Formula  Symmetry  Theory  Mean atomic volume [Å³ per atom]
As2 La3 O3 Sb1 Zn3  C2/m, no. 12  HSE06  20
Se5 Ta1  Cmcm, no. 63  r²SCAN+D4  25
Mg22 Y7  R3m, no. 160  r2SCAN  25
Ba1 O6 Pd1 Sr1 Ti1  F-43m, no. 216  r2SCAN  12
Ge16 Hf6 Sc1 Ta1  Cmm2, no. 35  r2SCAN  18
Cu17 Ni1 P9  I-4m2, no. 119  r2SCAN  13
Cu1 O6 Pd1 V1  P21212, no. 18  r2SCAN  10
Al7 In5 S18  P1, no. 1  HSE06  24
O6 Pa2 Pb1  P-31m, no. 162  r2SCAN  17
ErTmAu2  Amm2  r2SCAN  23
Na2ZnSe2  Ibam  HSE06  24
W3MoC4  Fmm2  r2SCAN  10